{"formula": "missing O atom near the interface of amorphous HfO₂ with amorphous InGaZnO₄", "case": "0.0 Å into the amorphous HfO2 from interface 1, total charge +2, reaction: H in the O vacancy + H on a nearby anion → the vacancy + H2", "xc": "HSE06 + transition-state theory with a kT/h prefactor", "remark": "one path at one site in one model; may include a change elsewhere in the stack; not checked against measurements", "decadic logarithm of the forward rate constant in 1/s, corrected for zero-point energy, at 125 °C": -3.9, "decadic logarithm of the forward rate constant in 1/s, corrected for zero-point energy, at 400 °C": 3.2}
{"formula": "Si dangling bond with mixed back-bonding (two C, one N) near nitrided-SiO2-covered 4H-SiC(11-20)", "case": "0.6 Å into the 4H-SiC from interface 2, total charge 0, reaction: Si-H + HF → Si-F + H2", "xc": "RPBE + transition-state theory with a kT/h prefactor", "remark": "one path at one site in one model; not checked against measurements", "decadic logarithm of the forward rate constant in 1/s, corrected for zero-point energy, at 125 °C": 0.2, "decadic logarithm of the forward rate constant in 1/s, corrected for zero-point energy, at 400 °C": 5.6, "zero-point-corrected log10 of the reverse reaction rate in s⁻¹ at 125 °C": -10.1, "zero-point-corrected log10 of the reverse reaction rate in s⁻¹ at 400 °C": -0.5}
{"formula": "Si4O5N2 on Si(001)", "case": "Si dangling bond (backed by three Si, a model of the Pb1 centre) near the interface, 1.0 Å into the Si from interface 2, total charge 0, reaction: Si-H + HF → Si-F + H2", "xc": "HSE06 + transition-state theory with a kT/h prefactor", "remark": "one path at one site in one model; not checked against measurements", "decadic logarithm of the forward rate constant in 1/s, corrected for zero-point energy, at 125 °C": -3.4, "decadic logarithm of the forward rate constant in 1/s, corrected for zero-point energy, at 400 °C": 3.5, "zero-point-corrected log10 of the reverse reaction rate in s⁻¹ at 125 °C": -9.7, "zero-point-corrected log10 of the reverse reaction rate in s⁻¹ at 400 °C": -0.2}
{"formula": "V_O near the interfaces of a HfO₂/SiO₂ bilayer on Si(001)", "case": "4.5 Å into the amorphous HfO2 from interface 2, the first interface of SiO2 with HfO2, total charge 0, reaction: the O vacancy + H2 → 2 H on its cations", "xc": "r2SCAN+rVV10 + transition-state theory with a kT/h prefactor", "remark": "one path at one site in one model; not checked against measurements", "decadic logarithm of the forward rate constant in 1/s, corrected for zero-point energy, at 125 °C": 10.1, "decadic logarithm of the forward rate constant in 1/s, corrected for zero-point energy, at 400 °C": 11.5, "zero-point-corrected log10 of the reverse reaction rate in s⁻¹ at 125 °C": -10.6, "zero-point-corrected log10 of the reverse reaction rate in s⁻¹ at 400 °C": -0.7}